First-principles data

Y2Ru3PtSi4 in P-4m2 by r2SCAN => platinum electric field gradient (V$_{zz}$) 0.85 ×10²¹ V/m², asymmetry parameter of the electric field gradient at Pt 0.00
Pd$_2$Pt$_8$Al in Immm by r2SCAN => palladium electric field gradient (V$_{zz}$) -0.99 ×10²¹ V/m², asymmetry parameter of the electric field gradient at Pd 0.05, magnitude of C$_Q$(Pd) 15.7 MHz, frequency of the uppermost Pd NQR line 4.72 MHz
ScPdPtAu in I-4m2 by r2SCAN => platinum electric field gradient (V$_{zz}$) 16.6 ×10²¹ V/m², asymmetry parameter of the electric field gradient at Pt 0.00, gold electric field gradient (V$_{zz}$) -23.4 ×10²¹ V/m², asymmetry parameter of the electric field gradient at Au 0.00
Ba$_4$InGe$_3$ in Pmm2 by r2SCAN => indium electric field gradient (V$_{zz}$) -5.55 ×10²¹ V/m², asymmetry parameter of the electric field gradient at In 0.38, magnitude of C$_Q$(In) 104 MHz, frequency of the uppermost In NQR line 17.1 MHz
ScIrPtGa in Pmmm by r2SCAN => iridium electric field gradient (V$_{zz}$) 13.1 ×10²¹ V/m², asymmetry parameter of the electric field gradient at Ir 0.37
La$_6$Mg$_3$N in R$\bar{3}$m by r2SCAN => magnesium electric field gradient (V$_{zz}$) 0.70 ×10²¹ V/m², asymmetry parameter of the electric field gradient at Mg 0.87, magnitude of C$_Q$(Mg) 3.37 MHz, frequency of the uppermost Mg NQR line 0.911 MHz
Rh3PtSn2 in Pmc21 by r2SCAN => platinum electric field gradient (V$_{zz}$) -10.8 ×10²¹ V/m², asymmetry parameter of the electric field gradient at Pt 0.02
Pd2Cu3Au in Cmmm by r2SCAN => gold electric field gradient (V$_{zz}$) 12.2 ×10²¹ V/m², asymmetry parameter of the electric field gradient at Au 0.07
Mg$_2$Pd$_3$Hg in Cmmm by r2SCAN => mercury electric field gradient (V$_{zz}$) 6.73 ×10²¹ V/m², asymmetry parameter of the electric field gradient at Hg 0.44
FeGaIrO6 in P-31c by r2SCAN+U => iridium electric field gradient (V$_{zz}$) 5.15 ×10²¹ V/m², asymmetry parameter of the electric field gradient at Ir 0.03, magnitude of C$_Q$(Ir) 102 MHz, frequency of the uppermost Ir NQR line 50.8 MHz
Ir$_2$InSi$_2$ in I4/mmm by r2SCAN => iridium electric field gradient (V$_{zz}$) -24.7 ×10²¹ V/m², asymmetry parameter of the electric field gradient at Ir 0.00, magnitude of C$_Q$(Ir) 487 MHz, frequency of the uppermost Ir NQR line 243 MHz
Y3AuZn in Cmcm by r2SCAN => gold electric field gradient (V$_{zz}$) 1.80 ×10²¹ V/m², asymmetry parameter of the electric field gradient at Au 0.54, magnitude of C$_Q$(Au) 23.9 MHz, frequency of the uppermost Au NQR line 12.5 MHz
SrYAuTeSe2 in Cmcm by r2SCAN+rVV10 => gold electric field gradient (V$_{zz}$) 9.15 ×10²¹ V/m², asymmetry parameter of the electric field gradient at Au 0.42, magnitude of C$_Q$(Au) 121 MHz, frequency of the uppermost Au NQR line 62.2 MHz
MgRhIrO$_6$ in P$\bar{3}$1c by r2SCAN => iridium electric field gradient (V$_{zz}$) 13.4 ×10²¹ V/m², asymmetry parameter of the electric field gradient at Ir 0.00, magnitude of C$_Q$(Ir) 265 MHz, frequency of the uppermost Ir NQR line 133 MHz
SrIr2Zn3 in P6/mmm by r2SCAN => iridium electric field gradient (V$_{zz}$) -18.4 ×10²¹ V/m², asymmetry parameter of the electric field gradient at Ir 0.73, magnitude of C$_Q$(Ir) 364 MHz, frequency of the uppermost Ir NQR line 197 MHz
HfIrPt in Cmcm by r2SCAN => hafnium electric field gradient (V$_{zz}$) 6.81 ×10²¹ V/m², asymmetry parameter of the electric field gradient at Hf 0.68, magnitude of C$_Q$(Hf) 555 MHz, frequency of the uppermost Hf NQR line 113 MHz, iridium electric field gradient (V$_{zz}$) -13.7 ×10²¹ V/m², asymmetry parameter of the electric field gradient at Ir 0.23
CaAu$_6$In in Pm$\bar{3}$ by r2SCAN => gold electric field gradient (V$_{zz}$) -26.8 ×10²¹ V/m², asymmetry parameter of the electric field gradient at Au 0.44, magnitude of C$_Q$(Au) 355 MHz, frequency of the uppermost Au NQR line 183 MHz
Cs$_2$IrBr$_2$F$_4$ in I4/mmm by r2SCAN+rVV10 => iridium electric field gradient (V$_{zz}$) -42.6 ×10²¹ V/m², asymmetry parameter of the electric field gradient at Ir 0.00
Sr3PtAl3Ge2 in P-62m by r2SCAN => platinum electric field gradient (V$_{zz}$) -6.54 ×10²¹ V/m², asymmetry parameter of the electric field gradient at Pt 0.00
SrAuAl in P4/nmm by r2SCAN => gold electric field gradient (V$_{zz}$) 2.51 ×10²¹ V/m², asymmetry parameter of the electric field gradient at Au 0.00
La$_5$PtGe$_2$ in Pbam by r2SCAN => platinum electric field gradient (V$_{zz}$) -25.5 ×10²¹ V/m², asymmetry parameter of the electric field gradient at Pt 0.49
Rh$_3$PtB in C2/m by r2SCAN => platinum electric field gradient (V$_{zz}$) -3.26 ×10²¹ V/m², asymmetry parameter of the electric field gradient at Pt 0.11, asymmetry parameter of the electric field gradient at B 0.38
Sr$_5$Mg$_4$Ga$_4$ in I4/m by r2SCAN => gallium electric field gradient (V$_{zz}$) 2.75 ×10²¹ V/m², asymmetry parameter of the electric field gradient at Ga 0.34
Pd$_8$PtSb$_2$ in C2/m by r2SCAN => platinum electric field gradient (V$_{zz}$) -2.68 ×10²¹ V/m², asymmetry parameter of the electric field gradient at Pt 0.81
Cs2AgF6 in I4/mmm by r2SCAN => cesium electric field gradient (V$_{zz}$) 1.67 ×10²¹ V/m², magnitude of C$_Q$(Cs) 0.138 MHz, frequency of the uppermost Cs NQR line 0.030 MHz, silver electric field gradient (V$_{zz}$) -18.9 ×10²¹ V/m²
EuOs$_2$P$_2$ in I4/mmm by r2SCAN => osmium electric field gradient (V$_{zz}$) 19.3 ×10²¹ V/m², asymmetry parameter of the electric field gradient at Os 0.00
AuSnSe$_4$ in C2/m by r2SCAN+rVV10 => gold electric field gradient (V$_{zz}$) -11.2 ×10²¹ V/m², asymmetry parameter of the electric field gradient at Au 0.12, magnitude of C$_Q$(Au) 148 MHz, frequency of the uppermost Au NQR line 74.3 MHz
Sr2AuGa5 in Cmcm by r2SCAN => gold electric field gradient (V$_{zz}$) 38.3 ×10²¹ V/m², asymmetry parameter of the electric field gradient at Au 0.22, magnitude of C$_Q$(Au) 507 MHz, frequency of the uppermost Au NQR line 255 MHz
Hg$_4$Te$_2$SeS in I$\bar{4}$2m by r2SCAN+rVV10 => mercury electric field gradient (V$_{zz}$) -2.58 ×10²¹ V/m², asymmetry parameter of the electric field gradient at Hg 0.92, magnitude of C$_Q$(Hg) 24.2 MHz, frequency of the uppermost Hg NQR line 13.7 MHz
Hf$_3$Ti$_2$Ir$_3$ in P6$_3$/mcm by r2SCAN => hafnium electric field gradient (V$_{zz}$) -7.03 ×10²¹ V/m², magnitude of C$_Q$(Hf) 573 MHz, frequency of the uppermost Hf NQR line 110 MHz
Sc$_3$Pt$_3$Zn$_2$ in P6$_3$/mcm by r2SCAN => platinum electric field gradient (V$_{zz}$) -5.21 ×10²¹ V/m², asymmetry parameter of the electric field gradient at Pt 0.45
Sc$_4$Co$_2$Pt in R$\bar{3}$m by r2SCAN => platinum electric field gradient (V$_{zz}$) -3.44 ×10²¹ V/m², asymmetry parameter of the electric field gradient at Pt 0.60